{"formula": "1T-platinum ditelluride", "xc": "r²SCAN+rVV10", "spin polarization of the current (negative for minority spin) [%]": 0.00, "rms group velocity of electrons at the Fermi energy [10⁵ m/s]": 6.25, "minimum plasma frequency over all directions [eV]": 3.94, "product of bulk resistivity and electron mean free path [10⁻¹⁶ Ω m²]": 20.0, "ρλ figure of merit along the optimum axis [10⁻¹⁶ Ω m²]": 19.8, "resistivity times electron mean free path along the axis where the product is largest [10⁻¹⁶ Ω m²]": 20.2}
{"formula": "Mn2O5V", "sg": "C2/c", "xc": "Boltzmann equation in r²SCAN+U", "off-diagonal share of the phonon thermal conductivity at 300 K in an r2SCAN+U BTE calculation [%]": 18.46, "average phonon linewidth-to-frequency ratio at 300 K from the Boltzmann transport equation with r2SCAN+U [%]": 3.42}